Calculated properties

With HSE06 hybrid DFT, we obtain for trigonal ordered Cd₀.₇₅Zn₀.₂₅S₀.₇₅Te₀.₂₅ [P3m1, no. 156] a heat of formation of -0.7 eV atom⁻¹. Calculations on hexagonal SrSi₄O₉ [P6̄c2, no. 188] with rigid-ion Morse (force field) yield an incompressibility of 120 GPa. Calculations on orthorhombic Ag₃SH₂ [Immm, no. 71] with r2SCAN meta-GGA yield a heat of formation of 0.2 eV atom⁻¹. With PET-OMat-S (machine-learned potential), we obtain for rhombohedral In₄HgSb₄Te [R3m, no. 160] a Voigt–Reuss–Hill shear modulus of 15.78 GPa, a Young's modulus (Voigt–Reuss–Hill average) of 41.31 GPa, an elastic constant C11 of 60.50 GPa, an elastic constant C12 of 24.82 GPa, an elastic constant C13 of 21.48 GPa and an elastic constant C33 of 68.27 GPa.